DFT results

Calculations on the hexagonal VTaB4 (11-20) surface (space group P6/mmm) (6.1 Å thin film) with r2SCAN+D3(BJ)-ATM+SOC yield a surface energy of 3.11 J/m². With MACE-MPA-0 (machine-learned potential), we obtain for monoclinic HgZn2MgSTe3 (space group Pm) a volume of 30.2 Å³ per atom. With LDA, we obtain for a neutral copper antisite on the magnesium site (Cu_Mg) in trigonal CuAgIrY3Mg3 (space group P3) (supercell of 27 atoms) a density of states within about 0.4 eV of the Fermi level of 0.750 states/eV per atom. With r2SCAN+D3(BJ), we obtain for sulfur-site antimony (Sb_S) (next to 2 In and 1 Sc) in monoclinic InScS3 (space group Cc) (1 out of 18) a net spin moment of the cell of 1 μB and a largest spin moment on one atom of 0.349 μB. With r2SCAN, we obtain for orthorhombic BiYLa3Sb3 (space group Amm2) a density of states within about 0.4 eV of the Fermi level of 0.124 states/eV per atom and an energy of mixing from La3YSb4 and La3YBi4 in the Cmmm structure of 0.004 meV/atom. With LDA, we obtain for the (010) surface of Ti5Sb (space group Cmmm) (13.0 Å film) a density of states within about 0.2 eV of the Fermi level of 1.673 states/eV per atom. When FeNi3 (Pm-3m) is measured, the saturation moment per atom is 1.2 μB (Cu3Au type, 0 K, ordered state). Calculations on awaruite (FeNi3) with PBEsol yield a net moment of 1.18 μB per atom. Calculations on the (11-20) surface of Hf2GaN (space group R-3m) (9.5 Å film) with mBEEF (remark: doubtful: it includes the strain energy of another functional's geometry) yield a surface energy of 1.86 J/m². Calculations on tetragonal Sn3FeLa (space group I4mm) with HSE06 (remark: doubtful: it includes the strain energy of another functional's geometry) yield an energy of formation of -0.11 eV per atom. With PBEsol, we obtain for a (001) film of Ta3Mo (about 11 Å thick ({332} on the underlying cubic axes), with Nb for the outermost Ta) a mean distance to the nearest neighbour of 2.671 Å, a height between the outermost atoms of 9.830 Å and a distance from a replaced site to the nearest atom of the rest of the film of 2.585 Å. Calculations on monoclinic PbCdNaKS4 (space group C2) with HSE06 yield an onset of strong absorption (10 per μm) of 2.790 eV, a reflectance at 589 nm of 18.42 %, a refractive index at 589 nm of 2.504, an extinction coefficient at 589 nm of 0.000, a refractive index at 193 nm of 2.046 and an extinction coefficient at 193 nm of 1.338. With PET-OMat-S (machine-learned potential), we obtain for a neutral Mg interstitial in MgCu2SiS2Se2 (space group C2) (32-atom cell, from the pure elements) a defect formation energy of 1.04 eV.